Computed values

the magnesium gallium bismuth oxide Mg2GaBiO6 in R3 was studied in GGA-PBEsol (remark: without LO-TO splitting), where its top zone-centre optical mode equals 614 cm-1. Within HISS, the tin selenide Sn2Se in P63/mmc (remark: doubtful: it relaxed to a cell whose proportions differ from the given one's by over 8%) is found to have a lowest zone-center optical phonon frequency (negative if imaginary) of -72.95 cm-1. Within GGA-PBEsol, Ga4NPSbAs in I-4 is found to have an electron band mass of 0.06 m_e. BaPtSn3 intermetallic in I4mm was studied in HISS+SOC, where its volume equals 27 A^3/atom.